With r²SCAN, we obtain for Ba1 O6 Os1 Te1 (space group P312, trigonal) an EFG Vzz (O) of 9.04 ×10²¹ V/m², an EFG asymmetry parameter η at the O site of 0.87, an absolute value of eQV_zz/h at the oxygen nucleus of 5.59 MHz and a highest nuclear quadrupole resonance frequency of oxygen of 1.51 MHz.